DFT results

The ligand transfer F* + GeCl4 → Cl* + GeFCl3, which hands Cl to a top In atom (originally bonded to 6 F) on InF3(01-12) (1.17 nm² cell) was studied in rev-vdW-DF2//r2SCAN+rVV10 (remark: r2SCAN+rVV10 missed its lab check on barriers), where its intrinsic activation energy (relative to the adsorbed reactant) equals 0.21 eV, its E_TS relative to the separated reactants equals -0.12 eV, its reverse barrier from the adsorbed products equals 0.30 eV and its overall barrier including desorption (largest rise from any state to a later one) equals 0.21 eV.
Within RPBE//r2SCAN+rVV10, the etch step (*N)HfF3 + H2O(g) → *NH + HfF3(OH)(g) (H2O breaking the last Hf-N back bond; once the site has reacted with 2 HF; Hf in place of the reacting Si atom; the site also has a dative bond to *NH2) on β-Si3N4(0001) with surface group densities of 6.0 nm⁻² for NH2 and 6.0 nm⁻² for NH (1.50 nm² cell) (remark: r2SCAN+rVV10 missed its lab check on barriers) is found to have an energy barrier from the adsorbed reactants to the transition state of 0.76 eV, an E_TS (relative to separated reactants) of 0.75 eV, a reverse barrier from the adsorbed products of 1.06 eV and an overall energy barrier (largest increase from any state to a subsequent one, including desorption) of 0.76 eV.
Within HSE06-D3(BJ)//r2SCAN+rVV10, the etch step (*O)3SiH + HF(g) → (*O)3SiF + H2(g) (HF replacing H) on α-cristobalite SiO2(101) surface with 4.9 single silanols/nm² (1.63 nm² cell) (remark: r2SCAN+rVV10 missed its lab check on barriers) is found to have an energy barrier from the adsorbed reactants to the transition state of 1.87 eV, an E_TS (relative to separated reactants) of 1.23 eV and a reverse barrier from the adsorbed products of 2.61 eV.
The reaction O-H* + MoO2Br2 → O-MoO2Br* + HBr on amorphous MoO3 with 4.1 OH per nm² (a model of molybdenum's native oxide) (1.46 nm² cell) was studied in optB88-vdW//r2SCAN+rVV10 (remark: r2SCAN+rVV10 missed its lab check on barriers; from a constrained structure, not a true saddle; one patch of a glass that a learned potential made), where its E_a from the adsorbed state equals 0.96 eV and its apparent activation energy relative to the separated reactants equals -0.03 eV.
The reaction Si-H* + AlMe2(OiPr) → Si-AlMe(OiPr)* + CH4 (ligand exchange on a hydrogen-ended surface) on H/Si(111) at a coverage of one H on each first-layer Si (1.15 nm² cell) was studied in HSE06-D3(BJ)//r2SCAN+rVV10 with a CCSD(T) cluster correction (remark: not checked against measurements), where its E_a (from the adsorbed state) equals 1.45 eV, its energy of the transition state with respect to the infinitely separated reactants equals 0.88 eV, its reverse barrier from the adsorbed products equals 1.81 eV and its overall energy barrier including desorption (largest rise from any state to a subsequent one) equals 1.45 eV.
Within rev-vdW-DF2//r2SCAN+rVV10, the reaction O-H* + WCl5 → O-WCl4* + HCl on Cu2O(100) with 5.6 bridging OH/nm² (model of native copper oxide) (1.43 nm² cell) (remark: r2SCAN+rVV10 missed its lab check on barriers; a lower, reacted state exists; an electron probably moves on adsorption; includes a rearrangement of the surface) is found to have an E_a from the adsorbed state of 0.39 eV.
Within rev-vdW-DF2//r2SCAN+rVV10, the reaction Ru(tmm)(CO)3 → Ru(tmm)(CO)2* + CO* (Ru(tmm)(CO)3 = tricarbonyl(trimethylenemethane)ruthenium) on clean Co(0001) (0.84 nm² cell) (remark: r2SCAN+rVV10 missed its lab check on barriers; the adsorbed molecule has a nearly broken bond) is found to have an E_a from the adsorbed state of 0.27 eV.
Within optB88-vdW//r2SCAN+rVV10, the reaction C2H5O* + H2O → EtOH + OH* at a full inhibitor layer of ethanol (bound by EtOH → C2H5O* + ½ H2; 4.7 per nm²) on clean Cu(111) (1.48 nm² cell) (remark: r2SCAN+rVV10 missed its lab check on layers' densities and losses; includes a rearrangement of the surface) is found to have an E_a from the adsorbed state of 0.31 eV.
The reaction SiMe3Cl → C3H8ClSi* + H* (by C-H scission; SiMe3Cl = chlorotrimethylsilane) on bare W(110) (1.13 nm² cell) was studied in RPBE//r2SCAN+rVV10 (remark: r2SCAN+rVV10 missed its lab check on barriers), where its E_a from the adsorbed state equals 0.82 eV and its apparent activation energy relative to the separated reactants equals 1.08 eV.
The reaction [C2H3O2]* + MoCl5 → Cl* + [C2H3O2]MoCl4* at a full inhibitor layer of acetic acid (bound by AcOH → C2H3O2* + ½ H2; 7.6 per nm²) on clean Ru(0001) (1.57 nm² cell) was studied in r2SCAN+rVV10 (remark: not checked against measurements; the adsorbed precursor is ionized, so this holds only at about one per cell), where its E_a from the adsorbed state equals 2.33 eV.
Within HSE06-D3(BJ)//r2SCAN+rVV10, the reaction GeH4(g) → GeH3* + H* (dissociative adsorption; GeH3 goes to the Sn atom and H to the Ge atom) at neighbouring atoms of two dimers in one row (bare Ge and bare Sn) on clean Ge(001) 2×1 (2.56 nm² cell) (remark: r2SCAN+rVV10 missed its lab check on barriers) is found to have an activation barrier from the adsorbed state of 0.84 eV, a TS energy vs. separated reactants of 0.34 eV, a ΔE‡_rev of 1.52 eV and a maximum uphill energy along the reaction pathway, from any state to any later one of 0.84 eV.
Within rev-vdW-DF2//r2SCAN+rVV10, the reaction Si2Cl6 → SiCl3* + SiCl3* on TiN(100) (clean surface) (1.16 nm² cell) (remark: r2SCAN+rVV10 missed its lab check on barriers; the adsorbed molecule has a nearly broken bond) is found to have an E_a from the adsorbed state of 0.54 eV.
The etch step CH3Cl(g) → CH3 (on 1 O) + Cl (on 2 Hf) (CH3Cl breaking its C-Cl bond) on bare monoclinic HfO2(001) (1.06 nm² cell) was studied in HSE06-D3(BJ)//r2SCAN+rVV10 (remark: not checked against measurements; the surface is metastable, as it has a lower form), where its intrinsic activation energy (relative to the adsorbed reactant) equals 1.90 eV, its E_TS relative to the separated reactants equals 1.01 eV and its activation barrier in the reverse direction equals 3.16 eV.
The reaction N-H* + AlCl3 → N-AlCl2* + HCl (first ligand exchange) on NH2- and H-covered AlN(10-10), each outermost Al bearing one NH2 and each outermost N one H (0.93 nm² cell) was studied in rev-vdW-DF2//r2SCAN+rVV10 (remark: r2SCAN+rVV10 missed its lab check on barriers), where its activation barrier from the adsorbed state equals 0.63 eV, its TS energy vs. separated reactants equals -1.54 eV, its reverse barrier from the adsorbed products equals 0.47 eV and its overall energy barrier including desorption (largest rise from any state to a later one) equals 1.29 eV.
The reaction O-H* + Hf(OtBu)4 → O-Hf(OtBu)3* + tBuOH (Hf(OtBu)4 = tetrakis(tert-butoxo)hafnium) on hydroxylated monoclinic ZrO2(-111), with 4.5 bridging OH per nm² (1.33 nm² cell) was studied in r2SCAN+rVV10 (remark: this method missed its lab check on barriers; includes a rearrangement of the surface), where its E_a from the adsorbed state equals 0.49 eV.
Within RPBE//r2SCAN+rVV10, the reaction Cl* + H* → HCl(g) (recombinative desorption) at neighbouring atoms of two dimers in one row (Ge-Cl and Ge-H) on otherwise clean Ge(001)-2×1 at ε∥ = −3.0% (2.41 nm² cell) (remark: r2SCAN+rVV10 missed its lab check on barriers; a state with two lone dangling bonds may have a lower, spin-polarized form) is found to have an activation energy of 1.09 eV, a reverse barrier from the adsorbed products of 0.02 eV and an overall energy barrier including desorption (largest rise from any state to a later one) of 1.09 eV.
Within rev-vdW-DF2 on r2SCAN+rVV10 geometries, the reaction Si-CH3 + H2O → Si-OH + CH4 of one molecule with one Si-CH3 bond in amorphous carbon-doped silicon oxide (SiCOH) with a methyl/Si molar ratio of one third (represented by Si30C10O55H30) (at the bond with the lowest transition state found) (remark: barely checked against measurements; the glass is a bond-switching model; probably about 0.2 eV too low, to judge by coupled cluster on molecules) is found to have an E_a (from the molecule's lowest state next to the bond) of 1.66 eV.
The reaction SnH4(g) + H* → SnH3* + H2(g) (exchange with a surface group; the two bonds swap partners) at a surface Ge atom next to Ge on hydrogen-passivated silicon (001) surface with 2×1 periodicity (2.36 nm² cell) was studied in RPBE//r2SCAN+rVV10 (remark: not checked against measurements), where its activation barrier from the adsorbed state equals 1.66 eV, its TS energy vs. separated reactants equals 1.87 eV, its reverse barrier from the adsorbed products equals 2.13 eV and its overall energy barrier including desorption (largest rise from any state to a later one) equals 1.87 eV.
Within r2SCAN+rVV10, the reaction MoCl5 → MoCl4* + Cl* on bare Rh(111) (0.99 nm² cell) (remark: this method missed its lab check on barriers; r2SCAN+rVV10's magnetism here may be an artefact) is found to have an E_a from the adsorbed state of 0.16 eV and an apparent activation energy relative to the separated reactants of -4.93 eV.
Within RPBE//r2SCAN+rVV10, the reaction HBpin → C6H12BO2* + H* (by C-H scission; HBpin = pinacolborane) on clean Mo(110) (1.12 nm² cell) (remark: r2SCAN+rVV10 missed its lab check on barriers) is found to have an E_a from the adsorbed state of 0.94 eV and an apparent activation energy relative to the separated reactants of 0.61 eV.
The reaction RuCpEt(CO)2 → Ru(C5H5)(CO)2* + Et* (RuCpEt(CO)2 = dicarbonyl(cyclopentadienyl)(ethyl)ruthenium) on amorphous WO3 with an OH density of 4.1 nm⁻², as a model of native W oxide (1.46 nm² cell) was studied in r2SCAN+rVV10 (remark: this method missed its lab check on barriers; from a constrained structure, not a true saddle; one patch of a glass that a learned potential made), where its E_a from the adsorbed state equals 0.91 eV and its apparent activation energy relative to the separated reactants equals 0.10 eV.
Within HSE06-D3(BJ)//r2SCAN+rVV10, the reaction AsH3(g) → AsH2* + H* (dissociative adsorption; AsH2 goes to the Ga atom and H to the P atom) at two bonded surface atoms (bare Ga and bare P) on clean GaP(110) surface (1.25 nm² cell) (remark: r2SCAN+rVV10 missed its lab check on barriers) is found to have an E_a (from the adsorbed state) of 1.15 eV, an energy of the transition state with respect to the infinitely separated reactants of 0.26 eV and a barrier ΔE‡ to the back reaction of 1.44 eV.
Within rev-vdW-DF2//r2SCAN+rVV10, the etch step HCl(g) → Cl (on 3 Ag) + H (on 3 Ag) (HCl breaking its H-Cl bond) on bare Ag(111) (1.15 nm² cell) (remark: not checked against measurements) is found to have an intrinsic activation energy (relative to the adsorbed reactant) of 0.51 eV, an E_TS relative to the separated reactants of 0.34 eV, an activation barrier in the reverse direction of 0.92 eV and an effective activation energy E_a,eff (largest uphill climb from any state to a later one) of 0.51 eV.
The reaction SiH2Cl2(g) → SiH2Cl* + Cl* (dissociative adsorption) at the two atoms of one dimer (bare Si and bare Si) on otherwise H-covered Si(001)-2×1, with one Sb atom just under the site (2.36 nm² cell) was studied in r2SCAN+rVV10 (remark: this method missed its lab check on barriers), where its activation barrier from the adsorbed state equals 0.33 eV, its TS energy vs. separated reactants equals -0.04 eV, its ΔE‡_rev equals 1.45 eV and its maximum uphill energy along the reaction pathway, from any state to any later one equals 0.33 eV.